## Zr2PdSi2 (Immm, no. 71), at a pressure of 3 GPa
CHGNet 0.3.0 (machine-learned potential) results
atomic volume: 17 Å³ per atom